Computed values

r²SCAN+rVV10 run on α-cristobalite SiO2(101) with 4.9 single silanols per nm², band of the bend of OH bonded to Si (mixed with the Si-O stretch of OH bonded to Si; motion of the slab's own bonds; the 2nd highest in wavenumber of 3 such; one mode per cell) at the reacting site before the step Hf-O-H* + HfCl4 → Hf-O-HfCl3* + HCl (earlier: HfCl4 binds at O-H and loses Cl as HCl, then H2O replaces the grafted group's Cl with OH, releasing HCl (three times)), 1.6 nm² cell finished: share of the named motion in the band = 66 %
r²SCAN+rVV10 run on hydroxylated (0001) surface of α-Al2O3 at a bridging OH coverage of 15.3 nm⁻², band of the bend of OH bonded to two Al (mixed with the bend of OH bonded to two Al and Mo; the 2nd highest in wavenumber of 3 such; 5 modes per cell) at the reacting site after the step O-H* + O-MoF5* → (O)2MoF4* + HF (earlier: MoF6 binds at O-H and loses F as HF), 1.4 nm² supercell (remark: the product may have lower forms) finished: share of the named motion in the band = 76 %
r²SCAN+rVV10 run on a-InGaZnO4 with 6.9 surface OH sites per nm², band of the umbrella of CH3 bonded to C (mixed with the wag of CH2 bonded to C and N; 2 modes per cell) at the reacting site before the step O-SiH2(NEt2)* + H2O → O-SiH2(OH)* + HNEt2 (earlier: SiH2(NEt2)2 binds at O-H and loses NEt2 as HNEt2), 1.2 nm² supercell (remark: one small patch, and a learned potential made the glass) finished: share of the named motion in the band = 79 %
r²SCAN+rVV10 run on Ru(0001) with 0.25 ML of O in hcp hollows, (2×2), band of the rock of CH3 bonded to C (mixed with the C-C stretch of CH bonded to two C and Pt; the lower in wavenumber of 2 such; one mode per cell) at the reacting site after the step Pt(MeCp)Me3 → Pt(MeCp)Me2* + Me*, 1.0 nm² supercell (remark: the product may have lower forms) finished: share of the named motion in the band = 50 %
r²SCAN+rVV10 run on Si(100)-(2×1), with one H on each dimer atom, band of the rock of CH3 bonded to C (mixed with the rock of CH2 bonded to two C; rock of CH2 bonded to C and Si; one mode per cell) at the reacting site after the step Si-H* + Si(nPr)(OMe)3 → Si-Si(nPr)(OMe)2* + MeOH, 1.2 nm² cell (remark: the product may have lower forms) finished: share of the named motion in the band = 24 %
r²SCAN+rVV10 run on clean AlN(10-10) slab, band of the symmetric N-C stretch of CH3 bonded to N (mixed with the rock of CH3 bonded to N; one mode per cell) at the reacting site after the step SiMe3(NMe2) → SiMe3* + NMe2*, 0.9 nm² supercell (remark: the product may have lower forms) finished: share of the named motion in the band = 66 %
r²SCAN+rVV10 run on pristine Mo(110) slab, band of the skeletal bend at CH bonded to two C and two Mo (mixed with the skeletal bend at C bonded to two C and two Mo; the higher in wavenumber of 2 such; one mode per cell) at the reacting site after the step C5H5* → C5H4* + H* (earlier: Cp is adsorbed alone), 1.1 nm² supercell (remark: the product may have lower forms) finished: share of the named motion in the band = 41 %
r²SCAN+rVV10 run on (0001) surface of β-Si3N4 bearing 6.0 OH and 6.0 NH per square nanometer, band of the bend of OH bonded to Si (mixed with the antisymmetric Si-N stretch of NH bonded to two Si; Si-O stretch of OH bonded to Si; 9 modes per cell), 1.5 nm² supercell finished: share of the named motion in the band = 63 %